## cubic Cr2MgSe4 (Fd-3m), under 5 GPa pressure
DFT (PBE) results
bulk modulus: 88 GPa

## orthorhombic CaO7Zn6 (Imm2)
MACE-MPA-0 (machine-learned potential) results
bulk modulus: 115 GPa

## Zn3Hg3S3TeSe2 (P31m)
Stillinger-Weber (force field) results
bulk modulus: 69 GPa

## Ti4W2AlSn (R-3m)
SevenNet-l3i5 (machine-learned potential) results
bulk modulus: 152 GPa